DFT results

* Sc₃InGa₂Al₄As₁₀ (C2, no. 5): DFT (r2SCAN) average volume per atom 25.0 Å³/atom